Formula & Symmetry & Functional & Remark & E_f [eV/atom] \\
\hline
ordered Mg₀.₇₅Cd₀.₂₅Se & R-3m & DFT (r2SCAN) & - & -1.25 \\
MnBaO₂ & Cmcm & DFT (r2SCAN) & - & -2.34 \\
Sn₂CaS₃ & P-3m1 & SCAN & doubtful: it includes the strain energy of another functional's geometry & -1.05 \\
Mg₂BN₂I & C2/c & WC & - & -1.15 \\
Pt₃S₈ & R-3 & MACE-MPA-0 (machine-learned potential) & doubtful: it relaxed to a cell whose proportions differ from the given one's by over 8% & -0.17 \\
Ca2CdNSb & P4/mmm & DFT (r2SCAN) & - & -0.86 \\
PdKRbBr₂Cl₂ & P2/m & MS2 & doubtful: it includes the strain energy of another functional's geometry & -1.41 \\
SnBiInS & R3m & DFT (PBEsol) & - & -0.14 \\
TlRbK₂I₄ & P2/m & DFT (r2SCAN) & - & -1.59 \\
VTiC & P2₁/m & DFT (PBEsol) & - & -0.58 \\
ordered AgBa₀.₅Sr₀.₅Sb & P-4m2 & hybrid DFT (HSE06) & - & -0.63 \\
GaPtSc & P-6m2 & LAK & - & -1.06 \\
TaRuO4 & Cmmm & DFT (PBEsol) & doubtful & -1.95 \\
Si₃Ge₂Sn & Imm2 & DFT (r2SCAN) & - & 0.09 \\
ordered LuSc₀.₅In₀.₅N₂ & P4/mmm & PET-MAD-S 1.6 (machine-learned potential) & - & -1.59 \\
SnCdAg₂S₃Se & Cm & optB86b-vdW & doubtful: it includes the strain energy of another functional's geometry & -0.37 \\